Calculated properties

Calculations on Ir2Ru5Si2Ge2 in P3m1, trigonal with PET-OMat-S (machine-learned potential) yield a lowest Γ-point phonon frequency excluding acoustic modes (imaginary reported as negative) of 51.27 cm^-1.

Calculations on ScYN2 in R-3m, rhombohedral with DFT (PBEsol) yield a lowest Γ-point phonon frequency excluding acoustic modes (imaginary reported as negative) of 174.0 cm^-1.

Calculations on In2Ga3Al3Sb8 in P3m1 with PET-OMat-S (machine-learned potential) yield a lowest Γ-point phonon frequency excluding acoustic modes (imaginary reported as negative) of 19.69 cm^-1.

Calculations on Sn2Pb5Se7 in Immm, orthorhombic (Immm-type order, 43% pairs of dissimilar atoms) with PET-OMAD-S (machine-learned potential) yield a lowest Γ-point phonon frequency excluding acoustic modes (imaginary reported as negative) of -33.97 cm^-1.